Computed values

[PBE+U] NaAgCrF6 (P321, #150): highest spin moment of any atom = 2.830 μ_B